Computed values

Compound	Symmetry	System	Method	Result
trigonal SrSn<sub>2</sub>	P-3m1, #164	gallium substitutional on tin, 1 in 18	HSE06	calculated energy of the lowest unoccupied state relative to the highest occupied state 0.000 eV
rhombohedral Ta<sub>2</sub>BSe<sub>2</sub>	R-3m, #166	two-dimensional crystal, 2 layers	rVV10	calculated band-gap energy 0.00 eV